r2SCAN+rVV10 gives AuO [C2/m] a mass density of 11.86 g cm⁻³, a ΔE vs. competing phases of 63 meV per atom and a cohesion energy of 3.41 eV per atom.
HSEsol predicts that BaMg5Sb4 [R3m] has a calculated minimum direct band gap of 1.01 eV, a calculated band gap including spin-orbit coupling of 0.42 eV, a mass density of 4.07 g cm⁻³ and a ΔE vs. competing phases of 36 meV per atom.
HSE06 predicts that BiBa2H [I4/mmm] has a calculated bandgap energy of 0.00 eV.
r²SCAN gives pyrite-type CoPS a K0 of 159 GPa.